AgAsGa₂Se₂ [I-4m2], temperature: 300, grain: 1 by r2SCAN+rVV10 => lattice thermal conductivity along c at 300 K by the Boltzmann equation in r2SCAN 0.73 W/(m K)
CdCu₂S₂SiTe₂ [Fmm2], temperature: 300 by r2SCAN meta-GGA => lattice thermal conductivity along c at 300 K by the Boltzmann equation in r2SCAN 1.87 W/(m K)
Sr2YSbO6 [P21/c], temperature: 300 by r2SCAN meta-GGA => lattice thermal conductivity along c at 300 K by the Boltzmann equation in r2SCAN 3.57 W/(m K)
B1 calcium telluride, temperature: 300 by r2SCAN meta-GGA => lattice thermal conductivity along c at 300 K by the Boltzmann equation in r2SCAN 10.03 W/(m K)
CuTaO3 [C2/m], temperature: 300 by r2SCAN meta-GGA => lattice thermal conductivity along c at 300 K by the Boltzmann equation in r2SCAN 3.31 W/(m K)
SrTh2Te5 [P21/c], temperature: 300 by r2SCAN+rVV10 => lattice thermal conductivity along c at 300 K by the Boltzmann equation in r2SCAN 0.77 W/(m K)
AsBaFZn [P4/nmm], temperature: 300, grain: 23 by r2SCAN meta-GGA => lattice thermal conductivity along c at 300 K by the Boltzmann equation in r2SCAN 3.17 W/(m K)
CFPa [R-3m], temperature: 300 by r2SCAN meta-GGA => lattice thermal conductivity along c at 300 K by the Boltzmann equation in r2SCAN 4.50 W/(m K)
As₇Ge₄InRb₂ [P2₁/m], temperature: 300 by r2SCAN+rVV10 => lattice thermal conductivity along c at 300 K by the Boltzmann equation in r2SCAN 0.41 W/(m K)
CdCu₂S₄Si [I-42m], temperature: 300 by r2SCAN+rVV10 => lattice thermal conductivity along c at 300 K by the Boltzmann equation in r2SCAN 3.81 W/(m K)
BeSe₄Zn₃ [I-42m], temperature: 300 by r2SCAN meta-GGA => lattice thermal conductivity along c at 300 K by the Boltzmann equation in r2SCAN 14.59 W/(m K)
Ge₂O₆Zr [P4₂/mnm], temperature: 300 by r2SCAN meta-GGA => lattice thermal conductivity along c at 300 K by the Boltzmann equation in r2SCAN 10.86 W/(m K)